First-principles data

Formula	Space group	Theory	Calculated least direct gap [eV]
Ni<sub>3</sub>Fe<sub>2</sub>(SeO<sub>3</sub>)<sub>6</sub>·2H<sub>2</sub>O	#2	r2SCAN+U+rVV10	2.27